With DFT (r2SCAN), we obtain for CoRhAl (F-43m) a magnetic moment of 0.8 μB/atom.
With HSE12s, we obtain for Cr3GaN (Cmcm) (on the lattice of Ti3GaN) a magnetic moment of 2.2 μB/atom.
Calculations on MgMn3SeSTe2 (Cm, No. 8) (using the MgCd3SeSTe2 cell parameters) with hybrid DFT (HSE06) yield a magnetic moment of 1.9 μB/atom.
Calculations on MnGeO2 (Cmc21, No. 36) (+2% biaxial strain parallel to (010)) with LDA+U yield a magnetic moment of 0.0 μB/atom.